Calculated properties

* Ti3AuZn2 (P4/mmm): r²SCAN real part of the dielectric function at 633 nm -0.46, optical dielectric constant (imaginary part, 633 nm) 17
* Pd7Te3 (C2/m): r²SCAN real part of the dielectric function at 633 nm -5.4, optical dielectric constant (imaginary part, 633 nm) 19
* SrPd2P4 (Fddd): r²SCAN real part of the dielectric function at 633 nm 5.9, optical dielectric constant (imaginary part, 633 nm) 11
* MgRuIn2 (Cmcm): r²SCAN real part of the dielectric function at 633 nm -0.74, optical dielectric constant (imaginary part, 633 nm) 16
* CoPd5As (P4/mmm): r²SCAN real part of the dielectric function at 633 nm -3.4, optical dielectric constant (imaginary part, 633 nm) 25
* LiSr2Ge3 (Fmmm): r²SCAN real part of the dielectric function at 633 nm 13, optical dielectric constant (imaginary part, 633 nm) 11
* Sc3SiSe2 (Immm): r²SCAN real part of the dielectric function at 633 nm 6.7, optical dielectric constant (imaginary part, 633 nm) 12
* TiNiB4 (P6/mmm): r²SCAN real part of the dielectric function at 633 nm 1.5, optical dielectric constant (imaginary part, 633 nm) 18